First-principles data

PBE predicts that the (110) chalcopyrite ZnGeP2 surface [I-42d, tetragonal] (film thickness 7.8 Å) has an E_surf of 0.7 J/m2.
LDA predicts that the (010) surface of Ni3AgZn4 [Cmmm] (6.0 Å film) (remark: doubtful: it includes the strain energy of another functional's geometry) has an E_surf of 2.2 J/m2.
In experiments on Cd (phase not stated), the mean surface energy is 0.67 J/m² (573 K). r²SCAN gives the (101) Cd surface [I4/mmm, tetragonal] (film thickness 13.9 Å) an E_surf of 0.7 J/m2.
PBE+D3(BJ) gives the (11-20) LaLuO3 surface [P3m1, trigonal] (film thickness 7.5 Å) (remark: doubtful: it includes the strain energy of another functional's geometry) an E_surf of 1.3 J/m2.
PBE predicts that the (010) InAlN2 surface [Pna2_1, orthorhombic] (film thickness 10.0 Å) (remark: doubtful: it includes the strain energy of another functional's geometry) has an E_surf of 1.7 J/m2.
PET-OMat-S (machine-learned potential) predicts that the (101) ThCr2Si2-type LaCo2P2 surface (film thickness 10.6 Å) has an E_surf of 1.2 J/m2.
PET-OMat-S (machine-learned potential) predicts that the (001) surface of AgAl [I41/amd] (6.3 Å film) has an E_surf of 0.9 J/m2.
SevenNet-0 (machine-learned potential) predicts that the (0001) beta-Sn3N4 surface [P6_3/m, hexagonal] (film thickness 8.6 Å) has an E_surf of 1.4 J/m2.
PBEsol predicts that the (101) KNi2Se2 surface [I4/mmm, tetragonal] (film thickness 7.4 Å) has an E_surf of 0.4 J/m2.
r²SCAN predicts that the (110) surface of Ti2GaAl [Pmmm] (4.6 Å film) has an E_surf of 1.9 J/m2.
PBEsol predicts that the (100) MgPb surface [C2/m, monoclinic] (film thickness 5.5 Å) has an E_surf of 0.5 J/m2.
PBEsol predicts that the (100) surface of TiNbO4 [Cmmm] (6.6 Å film) has an E_surf of 0.6 J/m2.
PBEsol predicts that the (11-20) Al5PAs4 surface [R3m, rhombohedral] (film thickness 8.0 Å) (remark: doubtful: it includes the strain energy of another functional's geometry) has an E_surf of 0.9 J/m2.
PET-OMat-S (machine-learned potential) gives the (111) vacancy-ordered double perovskite Rb2SnBr6 surface (film thickness 12.3 Å) an E_surf of 0.0 J/m2.
PET-OMat-S (machine-learned potential) gives the (110) Si2N2O surface [Cmc2_1, orthorhombic] (film thickness 18.9 Å) an E_surf of 1.9 J/m2.
PBE gives the (11-20) ZnGeN2 surface [R3m, rhombohedral] (film thickness 9.7 Å) an E_surf of 1.1 J/m2.
PBEsol predicts that the (100) Mg3F2Br4 surface [I4/mmm, tetragonal] (film thickness 15.4 Å) has an E_surf of 0.1 J/m2.
PBEsol predicts that the (11-20) Si2CGe surface [R3m, rhombohedral] (film thickness 3.4 Å) (remark: doubtful: it includes the strain energy of another functional's geometry) has an E_surf of 0.6 J/m2.
PBE predicts that the (100) In2GaAs3 surface [Imm2, orthorhombic] (film thickness 4.3 Å) has an E_surf of 0.4 J/m2.
PBEsol gives the (11-20) In2PSb surface [R3m, rhombohedral] (film thickness 6.6 Å) an E_surf of 0.5 J/m2.
WC gives the (001) Mg3Zn2O5 surface [Immm, orthorhombic] (film thickness 22.5 Å) (remark: doubtful: it includes the strain energy of another functional's geometry) an E_surf of 2.1 J/m2.
PBE+rVV10L predicts that the (110) WMo surface [Cmme, orthorhombic] (film thickness 6.4 Å) (remark: doubtful: it includes the strain energy of another functional's geometry) has an E_surf of 3.7 J/m2.
vdW-DF-cx gives the (110) RuCoSi2 surface [P4/mmm, tetragonal] (film thickness 6.1 Å) (remark: doubtful: it includes the strain energy of another functional's geometry) an E_surf of 1.7 J/m2.
PBE+D3(BJ) predicts that the (100) rutile GeO2 surface (film thickness 6.7 Å) (remark: doubtful: it includes the strain energy of another functional's geometry) has an E_surf of 1.1 J/m2.
PET-OMat-S (machine-learned potential) predicts that the (110) MnNiZn2 surface [P4/mmm, tetragonal] (film thickness 3.7 Å) has an E_surf of 1.5 J/m2.
PET-MAD-S 1.6 (machine-learned potential) gives the (100) WMoN2 surface [Pnnm, orthorhombic] (film thickness 4.9 Å) an E_surf of 2.0 J/m2.
PBEsol predicts that the (11-20) surface of AlCu [R-3m] (6.9 Å film) has an E_surf of 1.3 J/m2.
PET-MAD-S 1.6 (machine-learned potential) predicts that the (100) Zr4CP4 surface [I4/mmm, tetragonal] (film thickness 6.9 Å) has an E_surf of 0.9 J/m2.
r²SCAN gives the (100) B3NP2 surface [Imm2, orthorhombic] (film thickness 6.0 Å) an E_surf of 1.2 J/m2.
PET-OMat-S (machine-learned potential) predicts that the (101) BaMn2P2 surface [I4/mmm, tetragonal] (film thickness 3.6 Å) has an E_surf of 1.1 J/m2.
SevenNet-l3i5 (machine-learned potential) predicts that the (110) surface of fluorite-type Al2Cu [Fm-3m] (10.1 Å film) has an E_surf of 1.2 J/m2.
Experimentally, TaC (phase not stated) has a mean surface energy of 1.29 J/m² (1373 K). PET-OMat-S (machine-learned potential) predicts that the (110) B1 TaC surface (film thickness 9.5 Å) has an E_surf of 2.9 J/m2.